Computed values

Within r2SCAN ΔSCF on r2SCAN+rVV10 geometries, a surface Zr atom (bonded to 6 O, and to Si of the adsorbate; 1.1 Å below the adsorbate-free surface's top heavy atom) beside the adsorbed product of the step SiCl3* → SiCl2* + Cl* (earlier: Si2Cl6 dissociates at its bond to SiCl3; SiCl3 = trichlorosilyl) on clean (-111)-oriented monoclinic ZrO2 surface (coverage 0.75 per nm²) (remark: its lab check passed, but had no case like this; the product may have lower forms; less sure for a transition metal in a compound) is found to have a ΔEB(Zr 3d5/2) relative to the substrate line of -0.46 eV, an initial-state part of BE(Zr 3d5/2) − BE(substrate Zr 3d5/2) of -0.31 eV and a Zr 3d5/2 XPS shift due to final-state effects, measured from the substrate's own peak of -0.15 eV.